Computed values

Boltzmann equation in the hybrid HSE06 run on ZrAuIn (F-43m) finished: ratio of coherences' conductivity κ_C to total lattice thermal conductivity at 300 K (Boltzmann equation, HSE06) = 0.49 %, anisotropy factor κ_lat(max)/κ_lat(min) at T = 300 K from the BTE with the HSE06 hybrid functional = 1.00, lattice contribution to the thermal conductivity at 300 K, minimized over direction (Boltzmann equation, HSE06 hybrid functional) = 13.61 W/mK, mean relative phonon linewidth at 300 K (BTE, HSE06) = 0.48 %, Tr(κ_ph)/3 at 300 K at the HSE06 level = 13.61 W/mK